Computed values

Within PBEsol, Hf4AuS8 [F-43m, #216] is found to have a bulk modulus of 71 GPa.
Within PBEsol, Ta4Nb3W3 [Amm2, #38] is found to have a bulk modulus of 227 GPa.
HfZrSiGeO8 [I-4m2, #119] was studied in SevenNet-0 (machine-learned potential), where its bulk modulus equals 198 GPa.
ZrMo6P4 [P-6m2, #187] was studied in SevenNet-l3i5 (machine-learned potential), where its bulk modulus equals 218 GPa.
TiTa4C4 [I4/m, #87] was studied in PET-OMat-S (machine-learned potential), where its bulk modulus equals 249 GPa.
CoCu2Al3 [P3m1] was studied in EAM (force field) (remark: doubtful: it relaxed to a cell whose proportions differ from the given one's by over 8%), where its bulk modulus equals 91 GPa.
Zr2TaFe [P4mm] was studied in PBEsol, where its bulk modulus equals 138 GPa.
Al4Sb3P [P-43m] was studied in SOGGA11, where its bulk modulus equals 62 GPa.
Ta5CN4 [P-6m2, #187] was studied in HISS, where its bulk modulus equals 375 GPa.
Mn3CoIr2Si6 [C2/m] was studied in r²SCAN, where its bulk modulus equals 263 GPa.
Within PET-OMat-S (machine-learned potential), NbNi2Si2 [I4/mmm, #139] is found to have a bulk modulus of 190 GPa.
Within PBEsol, BaCa3Ge2 [Pmc2_1, #26] is found to have a bulk modulus of 34 GPa.
Within AM05, K4ICl3 [Pm-3m, #221] is found to have a bulk modulus of 14 GPa.
Within PBEsol, Sc6O4N [C2] is found to have a bulk modulus of 167 GPa.
Within PBEsol, Ca4Sb2N [I4/mmm, #139] is found to have a bulk modulus of 51 GPa.
Within PBEsol, NbMoN [P3m1] is found to have a bulk modulus of 255 GPa.
TaRh [P4/mmm, #123] was studied in PET-OMAD-S (machine-learned potential), where its bulk modulus equals 235 GPa.
ScTiCu4Al2 [I41/amd] was studied in MACE-MPA-0 (machine-learned potential), where its bulk modulus equals 121 GPa.
Within PBEsol, Ru5Pt2 [Immm, #71] is found to have a bulk modulus of 324 GPa.
GaAl3Sb2As2 [Amm2] was studied in HSE06, where its bulk modulus equals 64 GPa.
Within MACE-MPA-0+D3(BJ) (machine-learned potential), Ca2PbI6 [P-31m, #162] is found to have a bulk modulus of 12 GPa.
Zr2TiN2 [C2/m, #12] was studied in PET-MAD-S 1.6 (machine-learned potential), where its bulk modulus equals 182 GPa.
Within MACE-MPA-0 (machine-learned potential), Cs3Bi3S3TeSe2 [Cm] is found to have a bulk modulus of 31 GPa.
Within PET-OMat-S+D3(BJ) (machine-learned potential), Bi4Sb2S2Te7 [P1] is found to have a bulk modulus of 37 GPa.
Within PET-MAD-S 1.6 (machine-learned potential), HfZrPd4In2 [P-6m2, #187] is found to have a bulk modulus of 138 GPa.
Within PET-OMat-S+D3(BJ) (machine-learned potential), InGa3S6 [P1] is found to have a bulk modulus of 36 GPa.
Within r²SCAN, MgBePb2P4 [I-4, #82] is found to have a bulk modulus of 62 GPa.
WMoS2Te2 [Pm, #6] was studied in rev-vdW-DF2, where its bulk modulus equals 52 GPa.
ZrTi3PdAu [I4/mmm, #139] was studied in PBEsol, where its bulk modulus equals 139 GPa.
Within r²SCAN, Ga3SiCPN2 [Pm, #6] is found to have a bulk modulus of 158 GPa.
Within HISS, RbAg3Te2 [C2/m, #12] is found to have a bulk modulus of 10 GPa.
Within PET-OMAD-S (machine-learned potential), Sn6Si3Ge [R3m, #160] is found to have a bulk modulus of 51 GPa.